DFT results

PBEsol ΔSCF on r2SCAN geometries gives a Ti atom (bonded to 1 H at 1.92 Å and 5 N at 2.04 to 2.16 Å; bonded to the added H; 1.9 Å into the electrode from the electrode's outer plane) at interstitial H (3.6 Å into the electrode from the electrode's outer plane) in a stack of a-Al2O3 between two TiN(001) contacts (remark: atoms' shifts narrowly missed their lab check; one small model of the interface; the stack has a lower, rebuilt form) a Ti 2p3/2 core-electron binding energy (CEBE) from the Fermi level, with one-line calibration to experiment of 455.36 eV, a Ti 2p BE shift vs. the mean BE inside the defect-free electrode of -0.24 eV, a Ti 2p ΔBE (initial-state part, ref. mean BE inside the electrode without the defect) of -0.18 eV and a final-state contribution to the Ti 2p core-level shift relative to the mean line inside the electrode without the defect of -0.06 eV.

RPBE ΔSCF on r2SCAN+rVV10 geometries predicts that a Ti atom (bonded to 4 I, and to 2 Si and 2 Ti of the surface) of intact adsorbed TiI4 on bare C54-TiSi2(001) (coverage 0.64 per nm²) (remark: its lab check passed, but had no case like this; the thin slab distorts; the surface is metastable, as it has a lower form; partly dissociated, with a bond stretched by over 18%; its calibration, in a metal, may not carry over; less sure for a transition metal in a compound) has an EB(Ti 2p3/2) (EF = 0, calibrated to one experimental line) of 454.28 eV.

PBEsol ΔSCF on r2SCAN+rVV10 geometries predicts that a Ti atom (in C6H15O3Ti; bonded to 3 O, and to 2 O of the surface) of the adsorbed product of the step O-H* + Ti(OEt)4 → O-Ti(OEt)3* + EtOH on hydroxylated anatase TiO2(001), with 4.7 terminal OH per nm² (coverage 0.78 per nm²) (remark: its lab check passed, but had no case like this; the real surface's full reconstruction is left out; its calibration, in a metal, may not carry over; the product may have lower forms; less sure for a transition metal in a compound) has an EB(Ti 2p3/2) (adsorbate-free surface E_vac = 0, calibrated to one experimental line) of 462.53 eV.

PBEsol ΔSCF on r2SCAN+rVV10 geometries predicts that a Ti atom (in C6H18N3Ti; bonded to 3 N, and to 2 N of the surface) of the adsorbed product of the step Ti(NMe2)4 → Ti(NMe2)3* + NMe2* on AlN(10-10) (clean surface) (coverage = 1.08/nm2) (remark: its lab check passed, but had no case like this; its calibration, in a metal, may not carry over; the product may have lower forms; less sure, as electrons probably drifted into a level that the hole pulls down; less sure for a transition metal in a compound) has an EB(Ti 2p3/2) (adsorbate-free surface E_vac = 0, calibrated to one experimental line) of 461.10 eV.

r2SCAN ΔSCF gives a Ti atom (bonded to 5 N at 1.98 to 2.25 Å and 1 Si at 2.98 Å; 2.2 Å from the defect's centre; in the electrode's outer plane) at an O vacancy (2.0 Å into the amorphous SiO2 from the electrode's outer plane) in a stack of amorphous SiO2 between TiN(001) electrodes with 1.7 more O per nm² (remark: atoms' shifts narrowly missed their lab check; one small model of the interface) a Ti 2p3/2 core-electron binding energy (CEBE) from the Fermi level, with one-line calibration to experiment of 455.02 eV and a Ti 2p BE shift vs. the mean BE inside the defect-free electrode of -0.08 eV.

r2SCAN ΔSCF predicts that a Ti atom (bonded to 3 N at 2.01 to 2.09 Å, 2 O at 2.11 to 2.36 Å and 1 F at 2.56 Å; bonded to the added F; in the electrode's outer plane that the polarization points towards) at interstitial F (2.4 Å into the orthorhombic Hf0.5Zr0.5O2 from the electrode's outer plane that the polarization points towards) in a stack of orthorhombic Hf0.5Zr0.5O2 between TiN(111) electrodes with 5.6 more O per nm² (remark: atoms' shifts narrowly missed their lab check; one small model of the interface; the oxide has a head-to-head domain wall) has a Ti 2p3/2 core-electron binding energy (CEBE) from the Fermi level, with one-line calibration to experiment of 454.87 eV and a Ti 2p BE shift vs. the mean BE inside the defect-free electrode of -0.28 eV.

LAK ΔSCF on r2SCAN geometries gives a Ti atom (bonded to 6 N at 2.08 to 2.22 Å; bonded to the added N; in the electrode's outer plane) at interstitial N (2.2 Å into the amorphous HfO2 from the electrode's outer plane) in a stack of a-HfO2 between two TiN(001) contacts (remark: atoms' shifts narrowly missed their lab check; one small model of the interface; the stack has a lower, rebuilt form; includes a wider rearrangement of the stack) a Ti 2p3/2 core-electron binding energy (CEBE) from the Fermi level, with one-line calibration to experiment of 455.40 eV and a Ti 2p BE shift vs. the mean BE inside the defect-free electrode of 0.35 eV.

PBEsol ΔSCF on r2SCAN+rVV10 geometries gives a Ti atom (bonded to 4 O, and to O of the surface) of intact adsorbed Ti(OMe)4 on hydroxylated monoclinic HfO2(-111) surface (2.3 terminal OH/nm², 2.3 bridging OH/nm²) (coverage = 0.76/nm2) (remark: its lab check passed, but had no case like this; its calibration, in a metal, may not carry over; a bond of the surface opens; less sure, as electrons probably drifted into a level that the hole pulls down; less sure for a transition metal in a compound) an EB(Ti 2p3/2) (adsorbate-free surface E_vac = 0, calibrated to one experimental line) of 462.83 eV.

RPBE ΔSCF on r2SCAN+rVV10 geometries gives a surface Ti atom (bonded to 5 N, and to N of the adsorbate; 0.1 Å below the adsorbate-free surface's top heavy atom) beside intact adsorbed SiH3(NMe2) on TiN(100) (clean surface) (coverage = 0.86/nm2) (remark: its lab check passed, but had no case like this; its calibration, in a metal, may not carry over) an EB(Ti 2p3/2) (EF = 0, calibrated to one experimental line) of 454.76 eV.

PBEsol ΔSCF on r2SCAN+rVV10 geometries gives a surface Ti atom (bonded to 2 H and 9 Ti, and to C and N of the adsorbate; 0.3 Å above the adsorbate-free surface's top heavy atom; one of 2 alike) beside reacted SiMe3(NHSiMe3) (split into C6H12NSi2 (on Ti) and 7 × H (on Ti)) on clean Ti(0001) surface (coverage = 0.84/nm2) (remark: its lab check passed, but had no case like this; other products may be lower) an EB(Ti 2p3/2) (EF = 0, calibrated to one experimental line) of 454.09 eV and a Ti 2p3/2 CLS relative to the substrate component of 0.35 eV.

r2SCAN ΔSCF on r2SCAN+rVV10 geometries gives a Ti atom (bonded to 4 Br, and to 4 Mo of the surface) of intact adsorbed TiBr4 on clean Mo(110) surface (coverage = 0.89/nm2) (remark: its lab check passed, but had no case like this; partly dissociated, with a bond stretched by over 18%; its calibration, in a metal, may not carry over; at best metastable, as a reacted form is lower; less sure for a transition metal in a compound) an EB(Ti 2p3/2) (EF = 0, calibrated to one experimental line) of 453.90 eV.

RPBE ΔSCF on r2SCAN+rVV10 geometries gives a Ti atom (in Cl3Ti; bonded to 3 Cl, and to 2 Co of the surface) of the adsorbed product of the step TiCl4 → TiCl3* + Cl* on clean Co(0001) surface (coverage = 1.19/nm2) (remark: its lab check passed, but had no case like this; its calibration, in a metal, may not carry over; the product may have lower forms; about the mean of a spin-split line; less sure for a transition metal in a compound) an EB(Ti 2p3/2) (EF = 0, calibrated to one experimental line) of 454.68 eV.